First-principles data

According to DFT (LDA), β-BBO (barium metaborate) (+2% [0001] uniaxial strain, lateral dimensions fixed) has a calculated smallest direct gap of 4.660 eV.